Simulation summary

* VW₂Ge₃Si₃ (1 1 0) (I4mm, no. 107), 9.1 Å thick layer: HSE06 calculated band gap Eg 0.00 eV
* Ba2FeBiO6 (I4/mmm), neutral O vacancy, 30-atom cell: PBEsol (remark: not the ground state) density of states within about 0.4 eV of the Fermi energy 0.349 states/eV per atom, spin polarization around the Fermi energy -78.18 %, net μ_spin per cell 9.007 μB, maximum site-projected spin moment 2.842 μB
* CoAgCu (0 0 1) (C2/m, no. 12), 13.5 Å thick layer: MACE-MPA-0 (machine-learned potential) surface energy σ 0.87 J m-2
* Cd3ZnS4 (P-4m2), Ga substituting for Cd (site 2 of 2), 1 in 12: HSE06 calculated largest Eg near the Fermi energy 2.079 eV, calculated energy gap between occupied and unoccupied states 0.000 eV
* Hf₂SnGeO₈ (Pm, no. 6), chlorine on the oxygen site (ClO) (site 5 of 8), substituted fraction x = 1/16: LDA calculated largest Eg near the Fermi energy 1.470 eV, calculated energy gap between occupied and unoccupied states 0.000 eV
* LaScPd₂Ga₂ (10-10) (P-3m1, no. 164), 7.7 Å thick layer: HSE03+SOC calculated band gap Eg 0.00 eV
* PtAg₃ (C2/m, no. 12): HSE06 calculated band gap Eg 0.00 eV
* Cd₂Sn₂PSb₃ (C2, no. 5), lead on the tin site (PbSn), substituted fraction x = 1/8: HSE06 calculated energy gap between occupied and unoccupied states 0.150 eV
* Ca₂Pt₄Al₃Si (P-4m2, no. 115), gallium on the aluminum site (GaAl) (5-fold site), substituted fraction x = 1/12: BEEF-vdW density of states within about 0.4 eV of the Fermi energy 0.485 states/eV per atom
* CaAg₂Ga₂ (1 0 0) (P4/nmm, no. 129), 6.4 Å thick layer: HSE06 (remark: doubtful) density of states within about 0.2 eV of the Fermi energy 0.343 states/eV per atom
* TeP₂O₆F₂ (P-3, no. 147): SevenNet-0+D3(BJ) (machine-learned potential) volume per atom 14.7 Å3/atom
* RuRhCoAl (11-20) (P3m1, no. 156), 8.2 Å thick layer: HISS calculated band gap Eg 0.00 eV
* ordered CaMg₀.₅Zn₁.₅ (P6₃/mmc, no. 194), cadmium on the magnesium site (CdMg), substituted fraction x = 1/6: PBEsol density of states within about 0.4 eV of the Fermi energy 0.536 states/eV per atom
* Bi₅SbS₃Te₆, neutral bismuth antisite on the sulfur site (BiS) (site 2 of 3) in a sheet, supercell of 30 atoms: r2SCAN (remark: doubtful) work function Φ 5.32 eV
* Hf3Zr3FeBi2 (P-62m): PBEsol elastic constant C33 178.2 GPa, elastic constant C44 81.24 GPa, isotropic Poisson ratio (VRH) 0.273
* ZrRu₂Si₂ (1 0 0) (I4/mmm, no. 139), 8.1 Å thick layer: PBEsol work function Φ 4.80 eV
* MgVO₃ (Cmcm, no. 63), aluminum on the magnesium site (Al_Mg), substituted fraction x = 1/6: r2SCAN net μ_spin per cell 7 μB, maximum site-projected spin moment 1.423 μB
* PtIn₂ (Fm-3m, no. 225), tin on the platinum site (SnPt), Sn doping level: 25%: PBEsol density of states within about 0.4 eV of the Fermi energy 0.319 states/eV per atom
* ZrCoSi (0 0 1) (Pnma, no. 62), 14.1 Å thick layer: r2SCAN+SOC work function Φ 3.35 eV
* Cs₂Cd₂SPo₂ (C2/m, no. 12), neutral cadmium self-interstitial (Cdᵢ), 28-site supercell, all Δμ = 0 relative to the elemental phases: optB88-vdW (remark: doubtful: it includes the strain energy of another functional's geometry) defect formation energy 1.09 eV
* Ag₂PdSn (P-6m2, no. 187): HSE06 density of states within about 0.4 eV of the Fermi energy 0.364 states/eV per atom
* Cs₂ThCl₆ (P-3m1, no. 164), neutral cesium vacancy (VCs), supercell of 27 atoms: r2SCAN net μ_spin per cell 0.999 μB, maximum site-projected spin moment 0.067 μB
* Ga8Al2N4As5P (Pm): SevenNet-l3i5 (machine-learned potential) polycrystalline longitudinal sound velocity 4.939 km s⁻¹, transverse sound velocity vt of the polycrystalline aggregate 2.362 km s⁻¹, elastic-constant Debye temperature TD 300.6 K
* K3CuC4N4 (R3c), B substituting for C (2-fold site), 1 in 8: r2SCAN net μ_spin per cell 1 μB, maximum site-projected spin moment 0.198 μB
* TaNi₄Ga (1 0 0) (C2/m, no. 12), 6.4 Å thick layer: HSE06 calculated band gap Eg 0.00 eV
* ordered CoGa₀.₂Al₀.₈ (1 1 0) (P4/mmm, no. 123), 4.0 Å thick layer: r2SCAN average nearest-neighbor distance 2.462 Å, slab thickness between the outermost nuclei 2.977 Å, minimum distance between any two atoms 2.451 Å
* Ba₃Sc₂O₇ (I4/mmm, no. 139), neutral barium vacancy (VBa) (9-fold site), supercell of 60 atoms: r2SCAN mean outward NN displacement Δr around the defect 0.188 Å, maximum change in position of a host atom 0.289 Å
* Sc₄SiGe₃O₁₄ (P1, no. 1): r2SCAN mh* (harmonic average over directions) 1.692 m_0, mixing enthalpy with respect to P21/c Sc₂Si₂O₇ and P21/c Sc₂Ge₂O₇ 3.825 meV per atom
* Mo3GaB3 (Imm2): HSE06 (remark: doubtful: it includes the strain energy of another functional's geometry) mixing enthalpy with respect to Immm Mo₃B₄ and Immm Mo₃Ga₄ 17.66 meV per atom
* Ti2Pt2Se5Te3 (P3m1), neutral Te interstitial, 36-atom cell: MGGAC density of states within about 0.4 eV of the Fermi energy 0.314 states/eV per atom, spin polarization around the Fermi energy 11.25 %, net μ_spin per cell 0.685 μB, maximum site-projected spin moment 0.555 μB
* Li3H3N2 (Pm), neutral N vacancy (4-fold site), 32-atom cell: r2SCANh (remark: doubtful: a missing or small moment may come from starting with too little spin, or none) calculated largest Eg near the Fermi energy 2.465 eV, calculated energy gap between occupied and unoccupied states 0.000 eV, net μ_spin per cell 0.000 μB, maximum site-projected spin moment 0.000 μB
* ScCu₂Al₃ (P6/mmm, no. 191): PET-OMat-S (machine-learned potential) volume per atom 15.9 Å3/atom